DFT results

Task: estimate the r2SCAN+rVV10 result for the (11-1) face of Ga1 S3 Te2 Y6 in C2/m, #12.
Answer: work function 2.32 eV